DFT results

1. cubic Y₂Re₂O₇ in #227: r²SCAN ρ 8.17 g cm⁻³, formation energy ΔEcp relative to the most competing phases 60 meV/atom, cohesive energy of the solid 6.56 eV atom⁻¹
2. FeF2 in I41/amd: r2SCAN+U ρ 3.36 g cm⁻³, formation energy ΔEcp relative to the most competing phases 224 meV/atom; vs lab value: FeF2 (rutile, P42/mnm): density 4.28 g/cm³
3. tetragonal ordered Rb₀.₅K₀.₅InSe₂ in #124: r2SCAN+rVV10 ρ 4.83 g cm⁻³, formation energy ΔEcp relative to the most competing phases 1 meV/atom, cohesive energy of the solid 3.34 eV atom⁻¹
4. monoclinic AgCrF₅ in #15: r²SCAN ρ 4.53 g cm⁻³, cohesive energy of the solid 3.84 eV atom⁻¹